VMoF6 (No. 74) was studied in r²SCAN+U, where its magnetic moment equals 0.62 μB/atom.

Within DFT-r2SCAN, RbK5O3 (R-3m) is found to have a magnetic moment of 0.00 μB/atom.

B4P2O11 (No. 5) was studied in DFT-r2SCAN, where its magnetic moment equals 0.00 μB/atom.

KBeP (No. 187) was studied in DFT-r2SCAN, where its magnetic moment equals 0.00 μB/atom.

Within DFT-r2SCAN, RhBi3 (No. 62) is found to have a magnetic moment of 0.00 μB/atom.

Within DFT-PBE, KZr2N3 (I4/mmm) is found to have a magnetic moment of 0.00 μB/atom.

Within r²SCAN+U, Na2Pb4V2O9 (No. 5) (remark: the magnetic order is undecided) is found to have a magnetic moment of 0.12 μB/atom.

Within DFT-r2SCAN, TiNiSi (No. 160) is found to have a magnetic moment of 0.00 μB/atom.